DFT results

LiRuPb2O6 (space group P21/c), S substituting for O (site 3 of 3), 1 in 24 by r2SCAN -> density of states within about 0.4 eV of the Fermi level 0.198 states/eV per atom, spin polarisation near the Fermi level 8.63 %, net spin moment of the cell 6.156 μB, largest spin moment on one atom 1.255 μB